{"compound": "Sr2GaTaO6", "space_group": "I4/m", "system": "(100) surface, 11.1 Å film", "method": "DFT-r2SCAN", "computed minimum direct band gap [eV]": 3.794}
{"compound": "rhombohedral Sb2Se2Te", "space_group": "R-3m", "system": "nanosheet, 2 ML", "method": "PBE+D3", "computed minimum direct band gap [eV]": 0.466}